amorphous Ge25As24Se37.7Te13.3; r2SCAN+D3 (remark: a learned potential made the glass); calculated band gap Eg excluding band-tail states 1.38 eV
amorphous La0.56Hf0.44O1.405N0.21; r2SCAN with HSE06's shift (remark: a learned potential made the glass); calculated Tauc gap 3.83 eV; refractive index (633 nm) 2.162